[HSE06 ΔSCF on r2SCAN+rVV10 geometries] fluorinated monoclinic HfO2(001) surface with 7.6 bridging F atoms per nm², surface Hf atom (bonded to 4 O and 2 F, and to S of the adsorbate; 1.0 Å below the adsorbate-free surface's top heavy atom) beside intact adsorbed H2S, coverage 0.95 × 10¹⁴ cm⁻² (remark: its lab check passed, but had no case like this; one of several forms of this termination; the surface is metastable, as it has a lower form; its calibration, in a metal, may not carry over; less sure for a transition metal in a compound): EB(Hf 4f7/2) (adsorbate-free surface E_vac = 0, calibrated to one experimental line) = 22.64 eV